Computed values

When the gas-phase reaction RuCp(dmpd) + NH3 → RuCp(NH2) + Hdmpd (dmpd: 2,4-dimethylpentadienyl) is calculated with transition-state theory on CCSD(T)//PBE0-D3(BJ) (remark: not checked against measurements; the saddle lies below the separated products; the barrier from the reactants' complex may be much higher), the log10(k′/s⁻¹), with k′ the pseudo-first-order rate constant at 100 Pa co-reactant and 200 °C is -14.9, the log10(k′/s⁻¹), with k′ the pseudo-first-order rate constant at 100 Pa co-reactant and 300 °C is -10.6 and the log10(k′/s⁻¹), with k′ the pseudo-first-order rate constant at 100 Pa co-reactant and 400 °C is -7.5.
We ran transition-state theory on ωB97M-V//r²SCAN+rVV10 on (cyclopentadienyl)tris(dimethylamido)hafnium adsorbed on a full inhibitor layer of benzotriazole (bound by benzotriazole + OH* → C6H4N3* + H2O; 2.1 per nm²) on amorphous SiO2 with 4.1 OH per nm² (1.45 nm² cell) (remark: not checked against measurements; one patch of a glass that a learned potential made; the slab has a lower form; with estimated vibrations) and found that its activation energy of non-dissociative desorption at 250 °C (Arrhenius) is 1.02 eV, its log10 of the rate coefficient for molecular desorption in s⁻¹ at 150 °C is 6.9, its log10 of the rate coefficient for molecular desorption in s⁻¹ at 250 °C is 9.3 and its log10 of the rate coefficient for molecular desorption in s⁻¹ at 350 °C is 10.8.
When an In atom (bonded to 5 O at 2.08 to 2.29 Å) in amorphous oxide with a metal composition of In:Ga:Zn = 4:2:3 (quenched, defect-free, sample ID 3) is calculated with HSE06 on r²SCAN geometries (remark: such values missed their lab check, which had only other elements; a learned potential made the glass), the ¹¹⁵In quadrupole coupling C_Q (eQV_zz/h) is -107 MHz.
We ran r²SCAN+rVV10//rev-vdW-DF2 on SiClF3 adsorbed on Si-terminated NiSi2(111) (remark: the same calculation in rev-vdW-DF2 missed its lab check) and found that its Ead (negative = bound) is -0.29 eV and its formation energy ΔEf with respect to gaseous HF, SiH4, HCl and H2 is -5.27 eV.
We ran HSE06 on r²SCAN geometries on a Zn atom (neighbours O at 1.94, 1.95 and 2.01 Å; nearest metal Ga at 2.90 Å; 1.91 Å from the defect) at an O vacancy (charge +1; the missing O was bonded to 2 Ga and 2 Zn; nearest metals Ga at 1.6 Å, Zn at 1.9 Å, Zn at 2.4 Å, Ga at 2.4 Å and Zn at 3.5 Å) in amorphous InGaZnO4 (remark: not checked against measurements; a learned potential made the glass; the isotropic part lacks core polarization; this form is never the stable one in HSE06) and found that its isotropic value of the ⁶⁷Zn hyperfine A tensor is 204 MHz, its ⁶⁷Zn hyperfine coupling Axx (smallest-magnitude principal value) is 193 MHz, its principal value of A(⁶⁷Zn) with the second-largest magnitude is 196 MHz and its largest-magnitude principal value of the ⁶⁷Zn hyperfine tensor is 222 MHz.
When polar orthorhombic (Pca21) Hf0.5Zr0.5O2 with Ce on 6.25% of the cation sites (σ = 0, one Hf15Zr15Ce2O64 SQS supercell, coherent polarization reversal with polar/spacer layer exchange) is calculated with HSE06 on r²SCAN+rVV10 geometries (remark: another path to the same state is lower), the calculated band gap (at the transition state) is 4.16 eV.
We ran optB88-vdW//r²SCAN+rVV10 on a full inhibitor layer of aniline (bound by aniline → C6H6N* + H*, opening a bond of the surface) on 2×1-reconstructed Si(100) with both atoms of each dimer terminated by one H apiece (1.18 nm² surface unit cell, packing density 3.4 molecules/nm²) (remark: r2SCAN+rVV10 missed its lab check on layers' densities and losses; this layer may not form) and found that its average reaction energy per molecule is -0.80 eV and its ΔEr of re-attaching the weakest-held molecule is -0.71 eV.
We ran HISS on interstitial H next to interstitial H in monoclinic HfO2 (space group P21/c) (net spin 0 μB at charge 0 and 1 μB at charge -1) (remark: one charge is never the lowest (negative U)) and found that its configuration-coordinate difference ΔQ between the q = 0 and q = -1 equilibrium geometries is 2.31 amu^½ Å and its maximum atomic displacement between charge states 0 and -1 is 0.92 Å.
We ran ωB97M-V/SMD//B3LYP-D4 on the wet-chemical oxidation of SiGe by aqueous peracetic acid as modeled at the Si-H bond of the Si(GeH3)(SiH3)(OH)-H cluster (microsolvated by 3 additional H2O, c(etchant) = 1 mol/L, oxidation in multiple steps) (remark: this method missed its lab check) and found that its electronic energy of the pre-reaction complex with respect to the separated reactants is -40.1 kJ mol⁻¹, its electronic energy of the first saddle point (Si–O bond making with 2 H transfers) relative to the separated-reactant asymptote is 11.8 kJ mol⁻¹, its electronic energy of the first intermediate (adduct) relative to the separated reactants is 9.3 kJ mol⁻¹, its electronic energy of TS2 (2 H transfers) relative to the separated reactants is 12.0 kJ mol⁻¹, its INT2 (adduct) electronic energy relative to infinitely separated reactants is -22.6 kJ mol⁻¹ and its electronic energy of the third transition state relative to the separated reactants (H-O forms, Si-H breaks, O-O breaks and 3 H transfers) is 48.0 kJ/mol.
When Co at the (11-21)[1-100] symmetric tilt grain boundary in hcp Ru (substituting on the most open Ru site, one solute atom per 0.84 nm²) is calculated with DFT-r2SCAN (remark: this method missed its lab check), the segregation energy from substitutional solution in bulk ruthenium (negative when the solute is bound) is -0.38 eV.
When Co on Al's site in wurtzite AlN (space group P63mc) (in its lowest form at each charge) is calculated with DFT-HSE06 (remark: not checked against measurements), the change in defect formation energy at -1.5% volumetric strain under hydrostatic deformation, charge state 0 is 38 meV, the change in defect formation energy at +1.5% volumetric strain under hydrostatic deformation, charge state 0 is -36 meV, the change in defect formation energy at -2% biaxial strain in the (001) plane for charge state 0 is 66 meV, the change in defect formation energy at +2% biaxial strain in the (001) plane for charge state 0 is -83 meV, the change in defect formation energy at -1% strain under uniaxial stress along [100] for charge state 0, most favorable orientation is 5 meV and the change in defect formation energy at +1% strain under uniaxial stress along [100] for charge state 0, most favorable orientation is -19 meV.
When S-doped Rh(111)/bcc Ta(110) coincidence interface (energetically preferred site, coverage of one solute per 0.75 nm², surface cells matched 6:5, misorientation 19.5°, Ta in-plane strains -0.4% and -2.4%) is calculated with DFT-r2SCAN (remark: an idealized interface, with no sites tried inside the Ta), the shortest S–Rh interatomic distance involving the solute is 2.28 Å, the shortest S–Ta interatomic distance involving the solute is 2.46 Å, the net atomic charge of the S solute (Bader) is -0.55 e and the Voronoi volume of the S solute is 12.7 Å3.
We ran DFT-HSE06 on vanadium (V, which isn't a vacancy) on Si's site in beta-Si3N4 (space group P63/m) (net spin 1 μB at charge 0 and 2 μB at charge -1) and found that its acceptor level (0/−1) above Ev is 2.70 eV and its acceptor level (0/−1) below Ec is 3.07 eV.
We ran DFT-r2SCAN on molybdenum (space group Im-3m) (constant hydrostatic P = 8 GPa, tension ∥ [111], other σij relaxed, σ and ε referenced to the state under P alone) and found that its transverse strain along [1-10] at 15% tensile strain is -4.4 %, its transverse strain along [1-10] at 17.5% tensile strain is -5.0 %, its transverse strain along [1-10] at 20% tensile strain is -5.5 %, its transverse strain along [1-10] at 22.5% tensile strain is -6.1 %, its transverse strain along [1-10] at 25% tensile strain is -6.8 % and its transverse strain along [1-10] at 27.5% tensile strain is -7.5 %.
We ran harmonic transition-state theory on RPBE//rev-vdW-DF2 on the reaction C2* → 2 C* on Al-terminated θ-CuAl2(001) (remark: the saddle has no imaginary mode on a rigid slab) and found that its base-10 logarithm of the forward reaction rate constant in s⁻¹ at 200 °C is -8.1, its base-10 logarithm of the forward reaction rate constant in s⁻¹ at 300 °C is -4.3, its base-10 logarithm of the forward reaction rate constant in s⁻¹ at 400 °C is -1.7 and its lg(k_rev/s⁻¹) at 300 °C, site-normalised, unit coverages is -4.8.
When gaseous NbCl2 (name: niobium dichloride) is calculated with ωB97M-V without VV10//ωB97X-D3(BJ), the total dipole moment is 0.76 D.
We ran DD-r²SCAN on the Cr_Si defect in sinoite (disilicon dinitride oxide) (most stable geometry for each charge state) (remark: the supercell may bias an open shell's anisotropy; not checked against measurements) and found that its lowest principal elastic dipole moment at charge -2 and EF = Ev (positive sign: defect expands the lattice) is 10.2 eV, its middle eigenvalue of the elastic dipole tensor, charge state -2, EF at the valence band maximum (positive for lattice expansion) is 13.1 eV and its maximum eigenvalue of the elastic dipole tensor Pij for q = -2 and EF = E_VBM (positive = expansive) is 23.3 eV.
We ran ωB97X-D3(BJ) on gaseous GaCl2(Me-amd)⁻ (doublet, rearranged, anion of: dichloro(N,N'-dimethylacetamidinato)gallium) and found that its Hirshfeld partial charge on gallium is 0.25 e, its Hirshfeld charge on each Cl atom is -0.38 e, its spin population (Hirshfeld) of the gallium atom is 0.65 and its Hirshfeld ρs per Cl atom is 0.10.
When a free-standing (100) film of 6 cation layers cut from rutile (P42/mnm) TiO2 (2×2 cell, with 3 HF taken up on each face per 54 Å² cell) is calculated with r²SCAN+rVV10 (remark: not checked against measurements), the surface energy γ (mean of both faces, relative to the crystal and free HF at 0 K) is -0.19 J/m2 and the binding energy per adsorbed HF relative to the pristine film (negative for favorable binding) is -1.526 eV.
We ran harmonic transition-state theory on RPBE//rev-vdW-DF2 on the reaction Pt(CH3)2* → Pt(CH3)* + CH3* on Si-terminated PtSi(011) (axes b < a < c) (remark: the barrier may be too low, as DFT didn't follow the whole path; an earlier saddle may be higher) and found that its lg(k_rev/s⁻¹) at 300 °C, site-normalised, unit coverages is 4.7.
When monoclinic (P21/c) ZrO2 with Ge on 6.25% of the cation sites (clamped to the polar phase's (001) plane at -1% biaxial strain, in its own lowest orientation, one quasi-random Zr30Ge2O64 cell) is calculated with DFT-r2SCAN (remark: not checked against measurements), the orientationally averaged static dielectric constant, clamped cell is 20.1, the clamped out-of-plane static dielectric constant with the long axis normal to the film and the 2-fold axis in-plane is 17.0, the mean electronic dielectric constant is 4.85, the smallest principal value of εr^S (static) is 16.9, the second-largest principal static permittivity at constant strain is 21.7 and the highest principal static k value at fixed strain is 21.8.
We ran r²SCAN + SOC + Boltzmann transport with a constant mean free path on B19 WIr (space group Pmma) (structure optimized with r2SCAN, axes chosen so that c > a > b) (remark: the same calculation in r2SCAN missed its lab check) and found that its normal Hall coefficient at 295 K (low field along a, negative for n-type conduction) is 1.69 ×10⁻¹⁰ m³/C, its ordinary Hall effect (OHE) coefficient in a weak b-axis magnetic field at 295 K (negative for electrons) is 1.85 ×10⁻¹⁰ m³/C, its ordinary weak-field Hall coefficient at 295 K with the field along the c axis (negative for electron-like carriers) is 0.572 ×10⁻¹⁰ m³/C and its ordinary RH at 295 K (low-field limit, directional average, negative if electron-like) is 1.37 ×10⁻¹⁰ m³/C.
We ran RPBE//rev-vdW-DF2 on CH3CO adsorbed on Pt(111) (remark: the same calculation in rev-vdW-DF2 missed its lab check) and found that its formation energy relative to CH4(g), H2O(g) and H2(g) is 2.48 eV.
When an N vacancy (charge +3; 1.5 Å into the Al0.25Ga0.75N from the interface at the Ga face (0001) of Al0.25Ga0.75N; nearest its centre are O at 0.1 Å, Ga at 1.9 Å and Al at 2.0 Å) in a stack of Al2O3 layer on the (0001) surface of Al0.25Ga0.75N is calculated with PBEsol on HSE06 geometries (remark: atoms' shifts narrowly missed their lab check; one small model of the interface; the glass has partly ordered; includes a wider rearrangement of the stack; atoms move off their sites), the change in N 1s binding energy on introducing the defect (initial-state model, single atom, higher in value of 2 kinds of site 3.2 Å from the defect centre) is 1.37 eV, the initial-state shift in the 1s binding energy of one nitrogen atom caused by the defect centered 3.3 Å away is 0.97 eV, the initial-state shift in the 1s binding energy of one oxygen atom caused by the defect centered 3.3 Å away is 0.73 eV and the initial-state shift in the 2p binding energy of one gallium atom caused by the defect centered 3.7 Å away is 0.61 eV.
We ran a collision-limit estimate on r²SCAN-D4//PBE0-D3(BJ) with Lindemann falloff on the gas-phase reaction RhF4 → RhF3 + F (remark: not checked against measurements) and found that its upper bound on the rate constant as log10(k/s⁻¹), 300 °C, 100 Pa N2 is -14.2.
We ran r²SCAN+rVV10 on a proton bound to O at the 180° domain wall on (100) in tetragonal PbTiO3 (a and b locked to those of SrTiO3, defect with q = +1 at (0, 0.5, 0.5) (non-polar parent cell, fractional), A_wall = 65 Å² per defect) and found that its shortest hydrogen bond at the most stable domain-wall position is 0.97 Å, its Bader charge on H at the lowest-energy domain-wall site is 0.56 e, its shortest bond length of H in the energetically favoured domain is 0.97 Å and its Bader charge of H in its preferred domain is 0.53 e.
We ran HSE06 on r²SCAN+rVV10 geometries on polar orthorhombic (Pca21) ZrO2 with Ba on 3.12% of the cation sites and compensating vacancies on 1.56% of the O sites ((001) film at +2% biaxial strain, one quasi-random Zr31BaO63 cell, uniform polarization reversal through the tetragonal structure) (remark: the tetragonal structure is no minimum here, so the path may pass by others) and found that its calculated band gap (at the transition state) is 5.17 eV.
When the gas-phase dissociative electron attachment e⁻ + SiMe2(vinyl) → SiMe(vinyl)⁻ + CH3 is calculated with ωB97M-V//ωB97X-D3(BJ) (remark: not checked against measurements), the 0 K thermochemical limit for the reaction is 1.89 eV.
We ran LAK on r²SCAN geometries on an O atom (bonded to 3 In and 1 Ga at 1.89 to 2.23 Å) in amorphous In-Ga-Zn oxide (In:Ga:Zn = 10:1:1) (defect-free, quenched sample 2) (remark: such values missed their lab check; a learned potential made the glass; the sign means little, as η is near 1) and found that its oxygen-17 quadrupolar coupling C_Q is -1.64 MHz.
When the gas-phase reaction (CH3)3CNH2 → CH3C(CH3)NH2 + CH3 is calculated with a collision-limit estimate on CCSD(T)//PBE0-D3(BJ) with Lindemann falloff (remark: not checked against measurements), the upper bound on the rate constant as log10(k/s⁻¹), 300 °C, 100 Pa N2 is -11.8.
When the gas-phase dissociative ionization e⁻ + Mo(NtBu)(OH) → Mo(NtBu)⁺ + OH + 2 e⁻ is calculated with r²SCAN-D4//ωB97X-D3(BJ) (remark: not checked against measurements), the 0 K thermochemical limit for the reaction is 10.92 eV.
When the dissociation step *Al(CH3)Cl2 → *AlCl2 + *CH3 on the (110) facet of IrAl terminated by both Al and Ir is calculated with rev-vdW-DF2 (remark: this method missed its lab check; an earlier saddle may be higher; only an estimate, as no saddle converged), the activation energy from the adsorbed reactant is 0.11 eV and the Ea,app (from the gas-phase reactant) is -1.83 eV.